At the DD-r2SCAN + one-dimensional multiphonon theory with HSE06 coupling level, a fluorine dopant on an oxygen site (F$_{\mathrm{O}}$) in monoclinic hafnium dioxide (O site with 3 Hf ligands, mean bond length 2.08 Å, net spin moment 1 μB when the charge is 0 and 0 μB when it is -1) (remark: a lower electronic state was found; near or past the s-wave limit, so it only shows fast capture; such values missed their lab check badly, and real capture can be far faster) shows an electron trapping cross-section at 300 K, direct multiphonon mechanism, trap charge 0 before capture of 3.4e-14 cm².